formula	space group	case	functional	remark	net magnetic moment μ [μB/atom]	experiment
TiHfZn4	F-43m	same cell size and shape as TiNbZn4	HSE06	-	0.4	-
L12 MnNi3	-	[001] axis strained uniaxially by +1%	TM	-	1.3	unstrained MnNi3 (Pm-3m): saturation moment per atom = 1.015 μB (ordered, annealed 3 weeks at 470 C, extrapolated to infinite field and 0 K, specific magnetization)
LiFeF4	Cmmm	-	r2SCAN	-	0.0	-
NiGa2S4	C2/m	under uniaxial strain of -4.5% in the [010] direction, other dimensions fixed	r²SCAN+rVV10	-	0.0	-
Hf3RuCN3	Pm-3m	same cell size and shape as Hf3ZrCN3	WC	-	0.0	-
Fe3Co4Ge	P4/mmm	-	HSE06	-	2.0	-
CoCu4Sn	F-43m	-	HSE06	not the ground state; doubtful	0.3	-
FeIr3	P4/mmm	+2.25% biaxial strain in the (001) plane, other dimensions held	LDA	-	0.0	-
V4S5Te3	P3m1	-	optB88-vdW	-	0.3	-
V3S2Se3Te	Cm	-	r²SCAN+D3(BJ)	-	0.3	-
VPdGeSi	Pmn2_1	same cell size and shape as HfPdGeSi	r2SCAN	-	0.5	-
HfCo2In	Fm-3m	-	r2SCAN	-	0.3	-
ScCo4Au	F-43m	-	PBEsol	-	0.9	-
CoFePt2	I-4m2	-	PBEsol	not the ground state	0.4	-
GdGaAl3	Fmm2	-	PBEsol	-	1.4	-
LiOsF6	R-3	-	DD-PBE0	-	0.4	-